First-principles data

According to r2SCAN+rVV10, the (100) surface of LiCoAs (P4/nmm) (7.5 Å film) has a density of states within about 0.2 eV of the Fermi energy of 0.565 states/eV per atom.
At the PBE level, a film, in (10-10) orientation, of Ti (about 13 Å thick, with Co for the outermost Ti) shows a work function φ of 4.29 eV.
According to PBEsol, a Ga-on-Sn substitution (Ga(Sn)) in a sheet of SnSe2 (1 in 12) has a lattice parameter along the a axis of 3.764 Å, a thickness t measured between outermost atomic centres of 3.215 Å, an average bond length at the dopant site (6 nearest neighbors) of 2.620 Å and a per-atom area change ΔA/A0 of -1.788 %.
At the PBEsol level, ScTaRuFe (P4mm) (remark: doubtful) shows a mean carrier speed at the Fermi energy of 3.001 10⁵ m/s.
According to r2SCAN+rVV10, Pb2SnSeTe2 (P-3m1) has an atomic volume of 31.6 Å³/atom.
According to HSE06@PBE, a GaAlAs2(11-20) slab (P3m1) (6.0 Å film) has an E_vac − E_VBM of 5.76 eV.
At the MS2 level, Sr2NbTiO6 (P4/mmm) shows a density of states within about 0.4 eV of the Fermi energy of 0.194 states/eV per atom.
When SiO2 (amorphous) is measured, the ionisation energy is 9.4 eV. At the HSE06@PBE level, an α-cristobalite SiO2(001) slab (5.3 Å film) shows an E_vac − E_VBM of 8.97 eV.